First-principles data

Q: What does harmonic transition-state theory on r2SCAN+rVV10//rev-vdW-DF2 give for the reaction H₂* + Br* → HBr* + H* on Si-terminated Mo₅Si₃(110) (remark: the same calculation in rev-vdW-DF2 missed its lab check on barriers; DFT didn't follow the whole path)?
A: The log10 of the forward rate constant in s⁻¹ (200 °C, per site at unit coverages) is -6.0, the log10 of the forward rate constant in s⁻¹ (300 °C, per site at unit coverages) is -3.3, the log10 of the forward rate constant in s⁻¹ (400 °C, per site at unit coverages) is -1.5 and the log10 of the backward rate constant in s⁻¹ (300 °C, per site at unit coverages) is 7.5.

Q: What does ωB97M-V/SMD//B3LYP-D4 give for Si-O bond scission in Si(OSiH₃)(CH₃)₂-OSiH₃ (low-k SiCOH cluster model) by aqueous HF₂⁻ in the presence of NH₄⁺ (3 further explicit waters, etchant at 1 mol/L, its parts already together, associative path) (remark: this method missed its lab check)?
A: The Gibbs energy barrier at 25 °C (largest rise from the reactants or any minimum reached first) is 77.6 kJ/mol and the log10 of the Eyring rate per bond in s⁻¹ (25 °C, 1 mol/L of preassociated etchant) is -0.8.

Q: What does r2SCAN molecular dynamics give for the silicon recoil atom in SiO₂ (α-quartz structure, bonded to 4 O, 180-atom cell at 0 K, kicked about 3° off [11-20], 56° from pointing at a bonded neighbour, on a line that passes 0.3 Å from the Si atom 4.9 Å ahead) (remark: not checked against measurements)?
A: The energy stored in the relaxed damage (after a recoil of 35.7 eV) is 6.78 eV, the energy stored in the relaxed damage (after a recoil of 39.1 eV) is 9.45 eV and the energy stored in the relaxed damage (after a recoil of 42.8 eV) is 16.54 eV.

Q: What does PBEsol on r2SCAN geometries give for a substitutional Os impurity (Os_Re) in Re [P6₃/mmc, #194] (remark: not checked against measurements)?
A: The solution energy (against bulk Os) is -0.24 eV.

Q: What does PBEsol give for the band of the bend of OH bonded to two Hf (the 5th highest in wavenumber of 5 such; one mode per cell) at the reacting site after the step O-H* + TiCl4 → O-TiCl3* + HCl on (1̄11) facet of monoclinic HfO₂ hydroxylated to 2.3 terminal and 2.3 bridging OH sites per nm² (1.3 nm² cell) (remark: not checked against measurements; the product may have lower forms; rough, from few k-points)?
A: The infrared intensity (per cell, summed over both in-plane directions) is 170 km/mol.

Task: estimate the r2SCAN+rVV10 result for P21/c monoclinic Hf₀.₅Zr₀.₅O₂ with cation-site Sc (6.25%) and anion-site Cl (3.12%) (stress-free, one quasi-random Hf15Zr15Sc2O62Cl2 cell) (remark: not checked against measurements).
Answer: Hill bulk modulus 176 GPa and Hill shear modulus 98 GPa

Task: estimate the r2SCAN result for an O atom (bonded to 2 In and 1 Ga; 2.44 Å from the defect) at interstitial H (charge -1; as a hydroxyl; nearest metals In at 2.5 Å, In at 2.5 Å, In at 2.6 Å, In at 2.8 Å and Ga at 3.0 Å) in non-crystalline In-Ga oxide of metal composition In:Ga = 1:1 (remark: such values missed their lab check; a learned potential made the glass; metals trap two of the electrons, and in HSE06 such forms are almost never as stable as charge +1; includes a lasting rearrangement of the glass).
Answer: quadrupole coupling C_Q of ¹⁷O 4.28 MHz and field-gradient asymmetry η 0.78

Q: What does ωB97X-D3(BJ) give for the gas-phase ligand exchange Cu(P(CH3)3)Cp + Al(CH3)3 → Cu(P(CH3)3)(CH3) + Al(CH3)2Cp?
A: The transition-state entropy at 298 K and 1 bar (relative to the separated reactants, singlet path, step 1 of 2) is -201.3 J/(mol K) and the zero-point contribution to the transition-state enthalpy (relative to the separated reactants, singlet path, step 1 of 2) is 6.4 kJ/mol.

Q: What does r2SCAN give for oxygen diffusion along the CSL heterointerface of Cu(111) and Ru(0001) (matched at 13:12 surface cells, rotated by 16.1°, Ru strained by -2.7% and -2.7%) (remark: this method missed its lab check; an idealized interface; metastable, as the host can rebuild around the defect)?
A: The segregation energy from its most stable site in bulk Cu (negative if bound) is -0.81 eV.

Q: What does PBEsol on r2SCAN geometries give for Ga migration by the vacancy mechanism in V2N [P-31m] (on V's site, paired with a vacancy of V, rich limits set by the pure elements or spontaneous vacancies, ignoring other compounds) (remark: the same calculation in r2SCAN missed its lab check; diffusion in real samples may be far faster)?
A: The activation energy of diffusion with equilibrium vacancies (V-rich) is 5.49 eV and the activation energy of diffusion with equilibrium vacancies (N-rich) is 3.80 eV.

Q: What does r2SCAN give for a vacancy–vacancy defect pair (v_Zr–v_O) in HfZrO₄ [Pc, #7] (on the O site with 2 Hf + 2 Zr neighbours at a mean 2.19 Å, net spin 0 μB at charge +2 and 1 μB at charge +1, in a metastable form at charge +1) (remark: a lower electronic state was found; one vibration describes it poorly; the carrier changes its orbital on the way; the host also self-traps holes; such barriers missed their lab check, and real ones can be far lower)?
A: The classical capture barrier from the configuration-coordinate curves (hole capture at charge +1) is 0.70 eV.

Q: What does PBE0-D3(BJ)//ωB97X-D3(BJ) give for the gas-phase protolysis MoO2(acac)2 + (CH3)3CNH2 → MoO2((CH3)3CNH)(acac) + Hacac (Hacac: acetylacetone (enol), acac: acetylacetonate) (remark: the same calculation in ωB97M-V missed its lab check on transition metals' reaction enthalpies)?
A: The reaction enthalpy at 298 K is 48.3 kJ/mol.